First-principles data

An O atom (neighbours Ga at 1.90 Å (which has 3 O), Zn at 1.95 Å (4 O), Zn at 2.02 Å (4 O), Zn at 2.04 Å (4 O); 2.84 Å from the defect) at an O vacancy (charge +1; the missing O was bonded to 1 Ga and 3 Zn; nearest metals Ga at 1.8 Å, Zn at 2.1 Å, Zn at 2.9 Å, Zn at 3.1 Å and Ga at 3.3 Å) in a-InGaZnO<sub>4</sub> obtained at a quenching rate of 3 K ps⁻¹ was studied in DFT-r2SCAN (remark: not checked against measurements; a learned potential made the glass; it may ionize in a larger cell; this form is never the stable one in HSE06), where its oxygen-17 isotropic hyperfine coupling (HFC) equals -66.2 MHz, its smallest-magnitude principal component of the oxygen-17 hyperfine interaction equals -54.4 MHz, its intermediate-magnitude principal value of the ¹⁷O hyperfine tensor equals -54.6 MHz and its oxygen-17 principal hyperfine parameter A of largest magnitude equals -89.7 MHz.